transition-state theory on r²SCAN+rVV10 predicts that H2 adsorbed on a-HfO$_{2}$ (6.7 OH/nm²) bearing O-Co(C$_{5}$H$_{5}$)* formed by O-H* + Cp2Co → O-Co(C$_{5}$H$_{5}$)* + CpH (1.19 nm² supercell, gas pressure 10 Pa) (remark: not checked against measurements; one patch of a glass that a learned potential made; the precursor's own reaction is doubtful; the reference surface relaxed to a lower form) has a log₁₀ of the equilibrium fractional surface coverage of the undissociated molecule at 250 °C, reactions excluded of -7.5.

transition-state theory on r²SCAN+rVV10 predicts that tetrakis(tert-butoxo)hafnium adsorbed on a full inhibitor layer of (dimethylamino)trimethylsilane (bound by SiMe3(NMe2) → SiC5H14N* + ½ H2; 1.9 per nm²) on clean Ru(0001) (surface cell area 1.57 nm²) (remark: not checked against measurements; with estimated vibrations) has a log10(k$_{des}$/s⁻¹) for molecular desorption at 150 °C of 12.6.

r²SCAN+rVV10 gives the reaction [C6H5N]H* + MoO2Cl2 → [C6H5N]MoOCl2(OH)* at a full inhibitor layer of aniline (bound by aniline + OH* → C6H6N* + H2O; 3.6 per nm²) on wurtzite CoO(0001) with 5.7 bridging OH per nm² (a model of cobalt's native oxide) (1.40 nm² cell) (remark: an unconfirmed saddle; its electronic state is in doubt) a Bader charge on the reacting N atom in the transition state of -1.32 e, a Bader charge on the reacting H atom in the transition state of 0.55 e, a Bader charge on the reacting Mo atom in the transition state of 2.21 e and a Bader charge on the reacting O atom in the transition state of -1.24 e.

r²SCAN+rVV10 predicts that the reaction Si(OH)(OtBu)3 → C12H27O4Si* + H* (by O-H scission; Si(OH)(OtBu)3 = tris(tert-butoxy)(hydroxy)silane) on clean Cu(111) (surface cell area 1.48 nm²) has a d$_{TS}$(O–H) of the bond cleaved in the reaction of 1.36 Å, a lower limit on the imaginary-mode wavenumber at the TS of 1426 cm-1 and a zero-point energy correction to the transition-state energy relative to the separated reactants of -0.25 eV.